Calculated properties

Ag2SnF8 (C2/m), (001) surface by r2SCAN+rVV10 → surface energy 0.30 J/m²
BaHf(BO3)2 (R-3c) by r2SCAN meta-GGA → bulk modulus 100 GPa
Hf6PtC4 (Cmcm) by r2SCAN meta-GGA → net moment 0.00 μB per atom
chalcopyrite InLiTe₂ by HSE06, with r2SCAN's spin-orbit correction → calculated band gap in the photodiode 2.06 eV